Computed values

ScHf5N5 (P-1) by r²SCAN => N(E) within ~0.4 eV of EF 0.309 states/eV per atom
(10-10) AuRh4Ti3 surface (R-3m, #166), 5.0 Å thick layer by HSE (remark: doubtful: it includes the strain energy of another functional's geometry) => surface energy 2.02 J/m²
NiRh4Ca2B4 (Fmmm, #69), Co substituting for Rh (site 1 of 2), 1-in-12 replacement by SOGGA (remark: doubtful: the average over energy may be far from the value at the Fermi level itself, and can even change the other way) => N(E) within ~0.4 eV of EF 0.228 states/eV per atom
Sc5Sn3 (P63/mcm), Ge substituting for Sn, 1 in 12 by r²SCAN => N(E) within ~0.4 eV of EF 0.660 states/eV per atom
CuMg2TeO6 (P1, #1) by r²SCAN => unit-cell parameter a 5.014 angstrom, lattice constant b 5.212 angstrom, cell length c 5.339 angstrom
RhIr3, (111)-oriented film, ≈9 Å thick, Rh → Co substitution at the outermost Rh sites by r²SCAN (remark: doubtful) => magnetic moment per atom 0.27 μB/atom
(110) CuNiY surface (Pmma, #51), 9.4 Å thick layer by HSE (remark: doubtful: it includes the strain energy of another functional's geometry) => surface energy 1.26 J/m²
Rh3W (P6_3/mmc, #194), Ga substituting for W, 16.7% Ga doping by r²SCAN => unit-cell parameter a 5.451 angstrom, cell length c 4.352 angstrom, average nearest-neighbor distance at the 12-coordinate dopant site 2.724 angstrom, relative variation of the volume per atom -0.282 %
CsSiTe3 (Cc, #9), I substituting for Te (site 2 of 6), 1-in-24 replacement by GGA-PBEsol => total spin magnetic moment of the cell 1 μB, maximum site-projected spin moment 0.197 μB
(001) CoLaSr surface (Cmcm, #63), 7.9 Å thick layer by r²SCAN => surface energy 0.55 J/m²
(100) ZnMg2N2 surface (C2/m, #12), 9.3 Å thick layer by HISS => IP 5.49 eV
Bi8PdZnRh2 (I4/mmm, #139) by DFT-LDA (remark: doubtful: it includes the strain energy of another functional's geometry) => mixing energy relative to RhPdBi4 and RhZnBi4 in the P4/mmm structure -14.23 meV atom⁻¹
Au3Na2KAs2 (R-3m, #166) by GGA-PBEsol => formation energy per atom -0.41 eV/atom
RhNiCu2Al4 (Amm2), neutral Al vacancy (site 2 of 2), 32-atom cell by GGA-PBEsol => N(E) within ~0.4 eV of EF 0.336 states/eV per atom
Rh5TiSc2B2 (P4/mbm, #127) by HSE => N(E) within ~0.4 eV of EF 0.183 states/eV per atom
Zn2Ni3Y (Cmmm, #65), La substituting for Y, 1-in-6 replacement by PET-OMAD-S (machine-learned potential) => energy of substitution 0.60 eV